Simulation summary

We ran r²SCAN on r²SCAN+rVV10 geometries on a surface F atom (bonded to 2 Hf; 3.1 Å below the adsorbate-free surface's top heavy atom) beside intact adsorbed AlCl3 on fluorinated m-HfO2(-111) at a coverage of 18.3 F atoms nm⁻² (surface coverage 0.76 nm⁻²) (remark: the surface is metastable, as it has a lower form; a bond of the surface opens) and found that its Q_Bader of F (ground state) is -0.76 e and its Q_Bader of F (final state, incl. core-hole charge) is -0.03 e.